Simulation summary

| Formula | Space group | Functional | Remark | ΔH_f [eV per atom] |
|---|---|---|---|---|
| ZrMg2Ga | I4/mmm, #139 | PET-OMAD-S (machine-learned potential) | - | -0.11 |
| MgAl2Se4 | P-42m, #111 | PET-OMAD-S (machine-learned potential) | - | -0.93 |
| KLaTl2I6 | R3, #146 | PBEsol+D3(BJ) | doubtful: it includes the strain energy of another functional's geometry | -1.38 |
| Sr2Zn3 | Immm | mBEEF | doubtful: it includes the strain energy of another functional's geometry | -0.22 |
| WCuAl | Imma, #74 | MACE-MPA-0 (machine-learned potential) | - | -0.06 |
| BaSrMg2 | P4/mmm | LDA | - | -0.07 |
| Ba2SnNbO6 | Fm-3m, #225 | PBEsol | - | -2.61 |
| MoPt3Cu2 | P4/mmm, #123 | PET-MAD-S 1.6 (machine-learned potential) | - | -0.27 |
| Ti3Nb3W2Al4 | I4/mmm, #139 | HSE06 | - | -0.27 |
| ZrNbMoP3 | R3, #146 | PET-MAD-S 1.6 (machine-learned potential) | - | -1.05 |
| ordered HfSe0.75S1.25 | P3m1, #156 | LDA | doubtful: it includes the strain energy of another functional's geometry | -1.55 |
| CsK2AsO4 | I-42m, #121 | MACE-MPA-0 (machine-learned potential) | - | -1.81 |
| Sn4S2SeTe | P4mm, #99 | r2SCAN | - | -0.34 |
| Ta2As | P-62m | BEEF-vdW | - | -0.23 |
| Y7InO12 | Pm | r2SCAN | - | -3.50 |
| InAlS2 | I4/mcm | PET-OMAD-S (machine-learned potential) | - | -0.84 |
| Cs3As | Fm-3m | PBEsol | - | -0.27 |
| TiSn2S3Se3 | R3 | rVV10 | - | -0.63 |
| InAsO3 | R3m, #160 | LDA | - | -1.59 |
| Ba2MgCdAu4Zn2 | C222 | rVV10 | doubtful: it includes the strain energy of another functional's geometry | -0.53 |
| AlB2PAs2 | Imm2 | SCAN | doubtful: it includes the strain energy of another functional's geometry | -0.22 |
| SrCa2LaIr | P4/mmm, #123 | HSE06 | - | -0.30 |
| Rh2AuGe | P4/mmm, #123 | r2SCAN | - | -0.08 |
| SrHg2As2 | R-3m, #166 | PET-MAD-S 1.6 (machine-learned potential) | - | -0.40 |